First-principles data

HSE06 run on Cs2TaF2Br4 [C2/m], (110) surface, 18.3 Å film finished: work function = 3.62 eV
r2SCAN run on La2NBi [P4/nmm, no. 129], (100)-oriented surface, 4.8 Å thick layer finished: theoretical lowest direct bandgap = 0.959 eV
r2SCAN run on Au8Zn2Sn [C2/m, no. 12], (100)-oriented surface, 7.1 Å thick layer finished: specific surface energy = 0.91 J m⁻²
LDA run on Cs2TlVSe4 [I-42m, no. 121], (001)-oriented surface, 11.5 Å thick layer finished: E_vac − E_CBM = 4.14 eV
r2SCAN run on Ba2NiB2O6 [C2/m, no. 12] finished: lattice parameter a = 9.311 Å, unit cell dimension b = 5.302 Å, c = 6.221 Å, D_calc = 5.522 g/cm^3, mean nearest-neighbor separation = 1.695 Å, lattice angle β of the conventional cell = 118.0 deg
HSE06 run on CaIr2Sn2 [Cmme, no. 67], Zr substituting for Ca, on 1 of 6 sublattice sites finished: density of states within about 0.4 eV of the Fermi energy = 0.330 states/eV per atom
r2SCAN+SOC run on BaIrIn2 [Cmcm], (001) surface, 12.1 Å film finished: work function = 3.58 eV
PBEsol run on CdHg2SeO6 [P-1, no. 2], N substituting for O (site 1 of 6), on 1 of 24 sublattice sites finished: substitutional energy = 4.45 eV